Calculations on N substituting for O near the a-HfO₂/a-InGaZn₄O₇ interface (1.9 Å into the amorphous InGaZn4O7 from interface 2, at a site bonded to 1 Ga + 1 In + 2 Zn) with TASK (remark: one site in one model; shallow levels aren't counted; a nearby site is lower; a lower state of another sort isn't counted; includes a wider rearrangement of the stack; a more oxidized form may be more stable) yield an equilibrium trap charge state with E_F at E_v of a-InGaZn₄O₇ of 5 e and a charge state of lowest formation energy at the conduction band minimum of amorphous InGaZn₄O₇ of -1 e.